Simulation summary

Within PBEsol, MgLaPt4Al2 (R-3m) is found to have an elastic constant C33 of 177.1 GPa, an elastic constant C44 of 44.58 GPa, a νH of 0.346, an isotropic aggregate VP of 4.056 km s⁻¹, a polycrystalline shear wave velocity of 1.968 km s⁻¹ and a Debye temperature from elastic constants of 253.4 K.

Co13Pt3 (P-6m2) was studied in PBEsol, where its near-Fermi-level density of states (DOS, window half-width ≈ 0.4 eV) equals 1.038 states/eV per atom, its spin polarisation of the electronic states near the Fermi level equals -55.05 % and its maximum local spin moment equals 1.765 Bohr magnetons.

A (110)-oriented surface of NiB (I41/amd) (4.1 Å thick layer) was studied in LDA, where its near-Fermi-level density of states (DOS, window half-width ≈ 0.2 eV) equals 0.368 states/eV per atom.

Within PET-OMAD-S (machine-learned potential), K2CdSnS4 (I-4) is found to have a lowest zone-centre optic mode frequency (negative when imaginary) of 50.24 cm^-1.

Within r²SCAN, the (11-20) surface of TaWN (P3m1) (7.6 Å film) is found to have a calculated electronic band gap of 0.0 eV.

A two-dimensional crystal of SnWMoS6 (Cm) (layer count 2) was studied in rVV10, where its calculated electronic band gap equals 0.3 eV.

A Nb-for-Lu substitution (Nb_{Lu}) in M'-LuTaO4 (1 of 4 replaced) was studied in r²SCAN, where its total spin magnetic moment of the cell equals 2 Bohr magnetons and its maximum local spin moment equals 1.398 Bohr magnetons.

SrPt3Si2 (P63/mmc) was studied in PBEsol (remark: doubtful), where its near-Fermi-level density of states (DOS, window half-width ≈ 0.4 eV) equals 0.416 states/eV per atom.

A Se-for-P substitution (Se_{P}) (site 1 of 4) in ordered AlP0.8Sb0.2 (R3m) (1 of 12 replaced) was studied in r²SCAN, where its unit-cell parameter a equals 3.980 angstrom, its c-axis lattice parameter equals 48.69 angstrom, its avg. dopant–NN distance (4 neighbors) equals 2.551 angstrom and its change in average atomic volume equals 0.555 %.

Within LDA, Cs3RbAg2Bi2 (Pm) (remark: doubtful: it includes the strain energy of another functional's geometry) is found to have a formation energy from the elements of -0.3 eV/atom.

Within PBEsol, ScPd6Ga2 (C2/m) is found to have a calculated electronic band gap of 0.0 eV.

Within r²SCAN, a Sb-for-Ni substitution (Sb_{Ni}) in L12 Ni3Ge (Pm-3m) (doped with 16.7% antimony) is found to have a near-Fermi-level density of states (DOS, window half-width ≈ 0.4 eV) of 0.584 states/eV per atom.

A sheet of Sc2BiSbTe6 (Pm) (2 layers) was studied in r2SCAN+D3(BJ) (remark: doubtful), where its ionization potential equals 6.0 eV.

A neutral Cu vacancy defect (Vac_{Cu}) (site 3 of 3) in Ca2Cu4GaSi3 (P-4m2) (30-atom supercell, referenced to the pure elements) was studied in mBEEF (remark: doubtful: it includes the strain energy of another functional's geometry), where its defect formation enthalpy ΔHf equals 1.0 eV.

Within BLYP, neutral interstitial Lu (Lu_{i}) in La2YLuO6 (R3) (simulation box of 30 atoms) (remark: doubtful: the cell, or its vacuum, may be too small for this result) is found to have a calculated widest DOS gap near the Fermi level EF of 2.267 eV.

La8P3NTe4 (R-3m) was studied in PBEsol, where its near-Fermi-level density of states (DOS, window half-width ≈ 0.4 eV) equals 0.397 states/eV per atom.

A (110)-oriented surface of V2Ru2Ga (Cmcm) (8.9 Å thick layer) was studied in LDA, where its workfunction equals 3.7 eV.

Within TM, a neutral In vacancy (site 2 of 6) in In6Al2P5As3 (P1) (32-atom cell) (remark: doubtful: the moment doesn't fit the electron count, so bands are partly filled on this k-mesh) is found to have a total spin magnetic moment of the cell of 1.556 Bohr magnetons and a maximum local spin moment of 0.238 Bohr magnetons.

thortveitite (Sc2Si2O7) was studied in PBEsol, where its bulk modulus B equals 167 GPa.

Within PET-OMat-S (machine-learned potential), a (11-20)-oriented surface of Sc4Ir3Ag (R-3m) (6.8 Å thick layer) is found to have a γ_surf of 1.4 J m-2.

Within r²SCAN, Ca2CuZn4Ge3 (P-4m2) is found to have a near-Fermi-level density of states (DOS, window half-width ≈ 0.4 eV) of 0.250 states/eV per atom.

Within r²SCAN, a neutral Fe vacancy defect (Vac_{Fe}) (next to 8 Fe) in Fe7Al2 (P-3m1) (simulation box of 36 atoms) is found to have a near-Fermi-level density of states (DOS, window half-width ≈ 0.4 eV) of 0.526 states/eV per atom, a spin polarisation of the electronic states near the Fermi level of -34.22 %, a total spin magnetic moment of the cell of 64.93 Bohr magnetons and a maximum local spin moment of 2.626 Bohr magnetons.

Co3Cu (P-6m2) was studied in WC, where its near-Fermi-level density of states (DOS, window half-width ≈ 0.4 eV) equals 0.982 states/eV per atom, its spin polarisation of the electronic states near the Fermi level equals -54.80 % and its maximum local spin moment equals 1.655 Bohr magnetons.

Within CAM-B3LYP, a neutral P vacancy in BaThP2O8 (C2/c) (48-atom cell) (remark: doubtful) is found to have a calculated widest DOS gap near the Fermi level EF of 5.718 eV.